DFT results

At the optB88-vdW level, a Sn-for-Ga substitution in tetragonal AgCd2GaTe4 in No. 121 (1 in 4) (remark: doubtful: it includes the strain energy of another functional's geometry) shows a substitution energy E_sub of 0.9 eV.
At the vdW-DF3-opt1 level, a neutral Ge vacancy defect (site 4 of 8) in triclinic Ge8SSe6Te in No. 1 (32-atom cell, from the pure elements) (remark: doubtful: it includes the strain energy of another functional's geometry) shows an energy of formation of 0.6 eV.
At the DFT-HSE06 level, a neutral Ru-on-Ir antisite in rhombohedral Ir3O8Ru in No. 148 (24-atom cell, from the pure elements) (remark: doubtful: it includes the strain energy of another functional's geometry) shows an energy of formation of -0.7 eV.
According to HSE06+D3, a freestanding sheet of triclinic Sb2SeTe2 in No. 2 (1 layer) has an E_vac − E_VBM of 5.3 eV.
According to HSE06+D3(BJ), a Br-for-S substitution (site 2 of 5) in triclinic S10Ti2Zr3 in No. 2 (1 in 20) has a computed largest energy gap near the Fermi level of 0.968 eV and a computed energy separation between the highest filled and lowest empty states of 0.000 eV.
At the DFT-r2SCAN level, a thin (100)-oriented layer of AlMg2Zn2 (about 13 Å thick (on the ordered crystal's own axes), with In for the outermost Mg) shows a density of states N(E) averaged over approximately E_F ± 0.2 eV of 0.388 states/eV per atom.
According to DFT-r2SCAN, P substituting for O (site 2 of 2) in Ca2MgO3 in Immm (1 in 15) has a substitution energy E_sub of 7.1 eV.
At the DFT-r2SCAN level, tetragonal FePt2(110) surface in No. 139 (9.6 Å film) shows a workfunction of 5.1 eV.
According to DFT-r2SCAN, monoclinic C3Hf2V2(001) surface in No. 12 (10.0 Å film) (remark: doubtful: it includes the strain energy of another functional's geometry) has a specific surface energy of 2.3 J/m2.
At the DFT-r2SCAN level, orthorhombic BiCu4In3 in No. 25 shows a bulk modulus B of 81 GPa.
At the DFT-PBEsol level, tetragonal CrIr5PdRh in No. 123 shows a mean atomic volume of 14 Å³ per atom.
At the r2SCAN+SOC level, tetragonal PdTaZn2(110) surface in No. 123 (6.1 Å film) (remark: doubtful: the k-mesh, or the interpolation on it, may be too coarse) shows a density of states N(E) averaged over approximately E_F ± 0.2 eV of 0.737 states/eV per atom.
According to r2SCAN+D3(BJ), orthorhombic Ge4Pd7PtSi4 in No. 42 (middle pair) (remark: doubtful: it includes the strain energy of another functional's geometry) has a pair binding energy (negative = bound) of 0.011 eV.
At the SCAN level, Au4SiGeO6 in P1 shows an electron effective mass m* of 0.72 m_e.
According to r2SCAN+SOC, a Ga-for-Al substitution in rhombohedral Al2NiSr in No. 166 (1 in 16) (remark: doubtful: it includes the strain energy of another functional's geometry) has a substitution energy E_sub of -0.2 eV.
At the HISS level, monoclinic Au3Sn2Sr(110) surface in No. 12 (9.2 Å film) (remark: doubtful: it includes the strain energy of another functional's geometry) shows a specific surface energy of 0.7 J/m2.
At the HSE12s level, monoclinic Br2CdO2Sn2 in No. 12 shows a computed minimum direct band gap of 2.853 eV.
At the MS0 level, an Al-for-Si substitution (site 1 of 2) in trigonal C4HfSi2W in No. 156 (1 in 8) (remark: doubtful: it includes the strain energy of another functional's geometry) shows a substitution energy E_sub of 0.4 eV.
According to PBEsol+SOC, monoclinic Al9MoNb2 in No. 12 has a density of states N(E) averaged over approximately E_F ± 0.4 eV of 0.266 states/eV per atom, a largest atomic spin magnetic moment of 0.358 Bohr magnetons and a maximum magnitude of the site-projected orbital moment of 0.000 Bohr magnetons.
According to DFT-r2SCAN, an As-for-Si substitution (site 1 of 4) in trigonal Ge3Si in No. 156 (1 in 12) has a substitution energy E_sub of 0.5 eV.
According to DD-RSH-CAM, CsRbTeF6 in P3 has a computed largest energy gap near the Fermi level of 9.147 eV and a computed energy separation between the highest filled and lowest empty states of 9.147 eV.
At the DFT-PBEsol level, the (100) surface of Pt2Cu5Ge in Pbam (10.5 Å film) shows a specific surface energy of 1.8 J/m2.
At the DFT-HSE06 level, the (010) surface of Fe2Pt2Pd5 in C2/m (3.8 Å film) shows a magnetization M of 1.0 μB per atom.
At the DFT-r2SCAN level, tetragonal Fe4RuV5 in No. 123 (remark: doubtful) shows a computed band gap of 0.0 eV.